DFT results

LDA on r2SCAN+rVV10 geometries gives a substrate-free ZrO₂ film with a thickness of 6 cation layers, cut parallel to the (100) plane of the polar Pca21 crystal (polar axis c, 1×2 cell, bare, doped with 1 Si for Zr per 51 Å² cell, dopants in the outermost cation layer) (remark: the same calculation in r2SCAN+rVV10 missed its lab check; includes the doped film's leaving its phase with the dopants in the middle) a dopant segregation energy referenced to the film's central layers (negative when segregation is favoured) of -0.444 eV per Si.
r2SCAN on r2SCAN+rVV10 geometries gives a substrate-free Hf₀.₅Zr₀.₅O₂ film with a thickness of 6 cation layers, cut parallel to the (001) plane of the polar Pca21 crystal (polar axis c, Hf and Zr in alternate planes, 1×2 cell, with 2 × (OH⁻ added on the positive face and H⁺ added on the negative face), doped with 1 Si for Hf per 53 Å² cell, dopants in the outermost cation layer at the polarization's positive face) (remark: the same calculation in r2SCAN+rVV10 missed its lab check; the doped film is only metastable with the dopants in the middle) a dopant segregation energy referenced to the film's central layers (negative when segregation is favoured) of -1.144 eV per Si.
LDA on r2SCAN+rVV10 geometries gives a t-HfO₂ (101) slab in vacuum (P42/nmc, 6 cation layers) (indexed on a 3.6 × 3.6 × 5.2 Å cell, bare, doped with 1 Si for Hf per 45 Å² cell, dopants in the second cation layer) (remark: the same calculation in r2SCAN+rVV10 missed its lab check) a dopant segregation energy referenced to the film's central layers (negative when segregation is favoured) of -0.068 eV per Si.